First-principles data

B at a subsurface interstitial site of Ru(10-11) (B coverage of 1.5 atoms/nm², most favorable site 2.15 to 4.3 Å beneath the surface) was studied in r2SCAN+rVV10 on rescaled rev-vdW-DF2 geometries (remark: the same calculation in rev-vdW-DF2 missed its lab check on pure metals), where its absorption energy of B relative to BH3(g) − 3/2 H2(g) (negative = exothermic) equals -0.14 eV and its energy with respect to surface-adsorbed B equals 2.22 eV. Within RPBE on rescaled rev-vdW-DF2 geometries, subsurface carbon occupying an interstitial position in Sc-terminated ScSi(010) (c < a < b, 1.7 C nm⁻², lowest-energy site between 2.15 and 4.3 Å below the surface) (remark: the same calculation in rev-vdW-DF2 missed its lab check on pure metals; run without spin, though it may be magnetic) is found to have a C incorporation energy referenced to gaseous CH4 minus 2 H2 (negative means exothermic) of 2.38 eV and an energy with respect to surface-adsorbed C of -0.41 eV. subsurface interstitial B under the Al/Co-terminated CoAl(110) surface (1.5 B atoms/nm², most stable site up to 2.15 Å deep) was studied in BEEF-vdW on rescaled rev-vdW-DF2 geometries (remark: the same calculation in rev-vdW-DF2 missed its lab check on pure metals; run without spin, though it may be magnetic; a host atom moved far off its site), where its absorption energy of B relative to BH3(g) − 3/2 H2(g) (negative = exothermic) equals -0.16 eV and its energy with respect to surface-adsorbed B equals 0.52 eV. subsurface interstitial P under the Pt(111) surface (2.1 P atoms/nm², most stable site 2.15 to 4.3 Å deep) was studied in RPBE on rescaled rev-vdW-DF2 geometries (remark: the same calculation in rev-vdW-DF2 missed its lab check on pure metals; a whole plane shifted sideways, so it may depend on the slab's size), where its absorption energy of P relative to PH3(g) − 3/2 H2(g) (negative = exothermic) equals 0.26 eV and its energy with respect to surface-adsorbed P equals 2.23 eV. interstitial N just below the surface of Mo/Si-terminated tetragonal MoSi2(110) (1.9 N atoms/nm², lowest-energy site within 2.15 Å below the surface) was studied in RPBE on rescaled rev-vdW-DF2 geometries (remark: the same calculation in rev-vdW-DF2 missed its lab check on pure metals; a host atom moved far off its site), where its absorption energy of N relative to NH3(g) − 3/2 H2(g) (negative = exothermic) equals 2.21 eV and its energy with respect to surface-adsorbed N equals 2.24 eV. interstitial S in the subsurface region of the Si-terminated C49 TiSi2(021) surface (axes a < c < b, 1.2 S atoms/nm², most stable site 2.37 to 4.73 Å deep) was studied in RPBE on rescaled rev-vdW-DF2 geometries (remark: the same calculation in rev-vdW-DF2 missed its lab check on pure metals; the real surface would probably be partly covered by its own adatoms; metastable, as a structure with a displaced host atom lies over 1 eV lower), where its absorption energy (S referenced to gas-phase H2S − H2, negative = exothermic) equals 4.95 eV and its energy with respect to surface-adsorbed S equals 6.42 eV.